Computed values

formula	symmetry	system	functional	remark	result
cubic perovskite LaNiO3	-	-	LAK	doubtful: it includes the strain energy of another functional's geometry	formation energy -2.55 eV/atom
CoAsS3	C2/m	on the lattice of CoPS3	r²SCAN+rVV10	-	mean distance to the nearest neighbour 2.236 Å; mean distance from the As site to its 4 nearest neighbours 2.358 Å
Hf2PdNi3Al2	P3m1	-1% uniaxial strain along [11-20]	PBEsol+DMFT	-	largest lasting moment of a d shell in the paramagnet 0.052 μB; largest instantaneous moment of a d shell 1.019 μB; mass enhancement of the quasiparticles 1.080
BaAu2VSe4	I222	spins alternating (001) planes	DFT (r2SCAN)	doubtful: it includes the strain energy of another functional's geometry	energy relative to the ferromagnetic start 1.02 meV per V atom